## cubic strontium titanium oxide (Pm3̄m, cubic), (001)-plane biaxial strain: +4.5%, cell clamped out of plane
r2SCAN+D3(BJ) results
E(ε) − E(0): 60.87 meV per atom
average in-plane stress (tensile positive): 16.29 GPa

## cadmium tin sulfide (CdSnS₂) (P6̄m2, hexagonal)
rev-vdW-DF2 results
lattice parameter along the a axis: 4.130 angstrom
c: 16.50 angstrom
density: 4.025 g cm⁻³
mean nearest-neighbour (NN) spacing: 2.559 angstrom